- Au8MnTi3 (Immm): PBEsol (remark: doubtful: it relaxed to a cell whose proportions differ from the given one's by over 8%) net moment 0.4 μB per atom
- CrFe2Ir9 (P-3m1): HSE06 net moment 0.7 μB per atom
- MnRhTe (F-43m): TM net moment 1.3 μB per atom
- CoNi3Cu2 (P3m1): PBEsol+SOC net moment 0.5 μB per atom